DFT results

r2SCAN+rVV10 run on TlAg2AsSe4 (I222) finished: mean Bader basin volume (Tl) = 28.6 Å³, mean Bader basin volume (Ag) = 21.9 Å³, mean Bader basin volume (As) = 17.4 Å³, mean Bader basin volume (Se) = 29.2 Å³